Formula; Space group; Case; Method; Remark; Result
AuCu; Pmma; neutral Au-on-Cu antisite, 32-atom cell; HSE06; -; mean density of states in a window of roughly ±0.4 eV centred on E_F 0.217 states/eV per atom
ZrTiSe4; P2/m; -; LDA; -; mean density of states in a window of roughly ±0.4 eV centred on E_F 0.288 states/eV per atom
CaAuF4; I4/mcm; -; r²SCAN; doubtful: the average over energy may be far from the value at the Fermi level itself, and can even change the other way; mean density of states in a window of roughly ±0.4 eV centred on E_F 0.431 states/eV per atom
La2Ni2GeSi; P-6m2; neutral nickel vacancy (VNi) (next to 3 Ge), supercell of 24 atoms; HSE06; -; mean density of states in a window of roughly ±0.4 eV centred on E_F 0.578 states/eV per atom
WMo8Pt3; P2/m; -; r²SCAN; -; mean density of states in a window of roughly ±0.4 eV centred on E_F 0.796 states/eV per atom
Ni7Al3; C2/m; neutral aluminum-on-nickel antisite (AlNi) (site 2 of 4), supercell of 30 atoms; PBEsol; -; mean density of states in a window of roughly ±0.4 eV centred on E_F 0.648 states/eV per atom
GaAlNAs; Pmn21; zinc dopant on an aluminum site (ZnAl), 1/8 substitution; HSE06; -; mean density of states in a window of roughly ±0.4 eV centred on E_F 0.049 states/eV per atom
Rh3Cu3S8; R-3m; phosphorus dopant on a sulfur site (PS) (next to 1 Cu and 3 Rh), 12.5% P-doped; r2SCAN+D3(BJ)-ATM; -; mean density of states in a window of roughly ±0.4 eV centred on E_F 0.650 states/eV per atom
Ta4CoP; P4/mcc; carbon dopant on a phosphorus site (CP), 1/4 substitution; HSE06; -; mean density of states in a window of roughly ±0.4 eV centred on E_F 0.496 states/eV per atom
Ca2Pd3Zn; R-3m; -; r2SCAN+SOC; -; mean density of states in a window of roughly ±0.4 eV centred on E_F 0.328 states/eV per atom
Sc6Al2CO; Fm-3m; -; PBEsol; -; mean density of states in a window of roughly ±0.4 eV centred on E_F 0.446 states/eV per atom
Cr2TiHf2N5; R-3m; neutral Cr-on-Ti antisite, 40-atom cell; PBEsol; -; "mean density of states in a window of roughly ±0.4 eV centred on E_F 0.412 states/eV per atom; spin polarization near the Fermi level 9.18 %; largest atomic spin magnetic moment 2.166 μB"
Ti3MoGa2; P4/mmm; Al substituting for Ga, 1 in 8; r2SCAN+SOC; -; mean density of states in a window of roughly ±0.4 eV centred on E_F 0.636 states/eV per atom
TiRuRhZn; P4mm; -; SOGGA; -; mean density of states in a window of roughly ±0.4 eV centred on E_F 0.573 states/eV per atom
Ti3C2O; C2/m; -; rev-vdW-DF2; -; mean density of states in a window of roughly ±0.4 eV centred on E_F 0.344 states/eV per atom
TiPt2CuAl2; P2/m; Fe substituting for Pt (12-fold site), 1 in 12; r²SCAN; -; "mean density of states in a window of roughly ±0.4 eV centred on E_F 0.391 states/eV per atom; spin polarization near the Fermi level -10.03 %; largest atomic spin magnetic moment 2.904 μB"
BaCaMg; I4mm; zinc dopant on a magnesium site (ZnMg), 1/9 substitution; AM05; -; mean density of states in a window of roughly ±0.4 eV centred on E_F 1.103 states/eV per atom
Fe2In3GaSe8; C2; -; r²SCAN; -; "mean density of states in a window of roughly ±0.4 eV centred on E_F 0.120 states/eV per atom; spin polarization near the Fermi level -97.26 %; largest atomic spin magnetic moment 3.367 μB"
CaTi2O4; Cmcm; -; r2SCAN+D3(BJ); -; mean density of states in a window of roughly ±0.4 eV centred on E_F 0.412 states/eV per atom
CaIrAl4Si2; P4/mmm; -; LDA; -; mean density of states in a window of roughly ±0.4 eV centred on E_F 0.222 states/eV per atom
CsCl-type RuSi; -; lead dopant on a ruthenium site (PbRu), 12.5% Pb-doped; r²SCAN; -; mean density of states in a window of roughly ±0.4 eV centred on E_F 0.577 states/eV per atom
Ti8C4N3O; R-3m; neutral titanium vacancy (VTi) (next to 3 C and 3 N), supercell of 32 atoms; LDA; -; mean density of states in a window of roughly ±0.4 eV centred on E_F 0.295 states/eV per atom
Ag7Cu2; C2/m; neutral copper vacancy (VCu), supercell of 36 atoms; PBEsol; -; mean density of states in a window of roughly ±0.4 eV centred on E_F 0.302 states/eV per atom
Ir2RhCo4Ni; P4/mmm; neutral Ir vacancy (next to 8 Co and 4 Rh), 32-atom cell; PBEsol; -; "mean density of states in a window of roughly ±0.4 eV centred on E_F 1.526 states/eV per atom; spin polarization near the Fermi level -14.94 %; net spin magnetic moment per cell 25.22 μB; largest atomic spin magnetic moment 1.429 μB"